DFT results

Crystal  Space group  Case  Method  Result
BaCu2O4  Cmmm, #65  temperature: 300  r²SCAN+U  c-axis lattice thermal conductivity at room temperature from the Boltzmann transport equation with r2SCAN+U 2.96 W/m-K
Na2CuAuO4  P2/m, #10  temperature: 300  r²SCAN+U  c-axis lattice thermal conductivity at room temperature from the Boltzmann transport equation with r2SCAN+U 5.36 W/m-K
KPb2Mg2V3O12  I41/acd, #142  temperature: 300  r²SCAN+U  c-axis lattice thermal conductivity at room temperature from the Boltzmann transport equation with r2SCAN+U 1.00 W/m-K
CuBO2  I-4m2  temperature: 300, grain: 20  r²SCAN+U  c-axis lattice thermal conductivity at room temperature from the Boltzmann transport equation with r2SCAN+U 53.76 W/m-K
AlVO4  Cmcm  temperature: 300  r²SCAN+U  c-axis lattice thermal conductivity at room temperature from the Boltzmann transport equation with r2SCAN+U 19.80 W/m-K
ZrW3O8  P3m1  temperature: 300  r²SCAN+U  c-axis lattice thermal conductivity at room temperature from the Boltzmann transport equation with r2SCAN+U 9.11 W/m-K
CuSiBO4  I-4, #82  temperature: 300  r²SCAN+U  c-axis lattice thermal conductivity at room temperature from the Boltzmann transport equation with r2SCAN+U 8.22 W/m-K
LaTiSbO6  P312, #149  temperature: 300  r²SCAN+U  c-axis lattice thermal conductivity at room temperature from the Boltzmann transport equation with r2SCAN+U 4.48 W/m-K
SrPbCu4O4  P21/c  temperature: 300  r²SCAN+U  c-axis lattice thermal conductivity at room temperature from the Boltzmann transport equation with r2SCAN+U 1.37 W/m-K
AgCuRh2O4  P-6m2  temperature: 300  r²SCAN+U  c-axis lattice thermal conductivity at room temperature from the Boltzmann transport equation with r2SCAN+U 36.57 W/m-K
CoAl(BO3)2  R-3, #148  temperature: 300, grain: 20  r²SCAN+U  c-axis lattice thermal conductivity at room temperature from the Boltzmann transport equation with r2SCAN+U 40.93 W/m-K
LiLuMo3O8  P63mc, #186  temperature: 300  r²SCAN+U  c-axis lattice thermal conductivity at room temperature from the Boltzmann transport equation with r2SCAN+U 5.23 W/m-K
BeWO4  P-43m, #215  temperature: 300, grain: 20  r²SCAN+U  c-axis lattice thermal conductivity at room temperature from the Boltzmann transport equation with r2SCAN+U 26.93 W/m-K
delafossite CuGaO2  -  temperature: 300  r²SCAN+U  c-axis lattice thermal conductivity at room temperature from the Boltzmann transport equation with r2SCAN+U 39.97 W/m-K; Δκ_lat/κ_lat on full isotopic enrichment of every element (r2SCAN+U, 300 K) 1.7 %
CuAuAl2O4  P-6m2, #187  temperature: 300  r²SCAN+U  c-axis lattice thermal conductivity at room temperature from the Boltzmann transport equation with r2SCAN+U 25.77 W/m-K
KCuO2  Cmcm  temperature: 300  r²SCAN+U  c-axis lattice thermal conductivity at room temperature from the Boltzmann transport equation with r2SCAN+U 13.22 W/m-K